First-principles data

r2SCAN run on V₂RhBaO₈ in P3̄ finished: gap slope with pressure = 29.5 meV/GPa, calculated gap slope with log volume = -1.06 eV, calculated least direct gap slope with log volume = -1.18 eV, log moment slope with log volume = 0.27, hydrostatic bulk modulus = 35.8 GPa
r2SCAN run on AuNb(PO4)2 in C2/m finished: gap slope with pressure = 8.0 meV/GPa, calculated gap slope with log volume = -0.11 eV, hydrostatic bulk modulus = 13.6 GPa
r2SCAN+U run on VMgP₂O₇ in C2 finished: gap slope with pressure = 11.4 meV/GPa, calculated gap slope with log volume = -1.47 eV, calculated least direct gap slope with log volume = -1.64 eV, log moment slope with log volume = 0.03, hydrostatic bulk modulus = 130 GPa
r2SCAN run on In₆Ba₈O₁₇ in C2/m finished: gap slope with pressure = -40.8 meV/GPa, calculated gap slope with log volume = 3.38 eV, calculated least direct gap slope with log volume = 3.38 eV, hydrostatic bulk modulus = 82.8 GPa